transition-state theory on HSE06-D3(BJ)//r2SCAN+rVV10 with a CCSD(T) cluster correction gives the reaction GeCl4(g) + H* → GeCl3* + HCl(g) (exchange with a surface group; the two bonds swap partners) at a surface Si atom on Si(111) surface covered with adsorbed hydrogen (1.15 nm² cell) (remark: not checked against measurements) a log10 of the number of barrier crossings per second per free site from the gas at 1 Torr, 400 °C of -13.7, a log10 of the number of barrier crossings per second per free site from the gas at 1 Torr, 600 °C of -9.8, a log10 of the number of barrier crossings per second per free site from the gas at 1 Torr, 800 °C of -7.4, a log10 of the number of barrier crossings per second per free site from the gas at 1 Torr, 1000 °C of -5.7, a log10[k(400 °C)/s⁻¹], starting from the adsorbed state of -5.2 and a log10[k(600 °C)/s⁻¹], starting from the adsorbed state of -1.0.